First-principles data

crystal & symmetry & system & theory & remark & result \\
\hline
4H-SiC & P63mc & O on C's site next to Sc on Si's site, in its lowest form at each charge & HSE06 & not checked against measurements & lowest principal elastic dipole moment at charge +1 and E$_F$ = E$_v$ (positive sign: defect expands the lattice) 0.3 eV; intermediate principal double-force moment of the defect (elastic dipole, positive = expansive), charge +1, Fermi level at the top of the valence band 10.1 eV; largest principal elastic dipole component, q = +1, Fermi level referenced to and set at the VBM (positive sign for lattice dilation) 16.8 eV \\
HfO2 & Pca21 & Si on Hf's site next to Ta on Hf's site, in its lowest form at each charge & DD-r2SCAN & not checked against measurements & lowest principal elastic dipole moment at charge -1 and E$_F$ = E$_v$ (positive sign: defect expands the lattice) -4.7 eV; intermediate principal double-force moment of the defect (elastic dipole, positive = expansive), charge -1, Fermi level at the top of the valence band 7.6 eV; largest principal elastic dipole component, q = -1, Fermi level referenced to and set at the VBM (positive sign for lattice dilation) 9.0 eV \\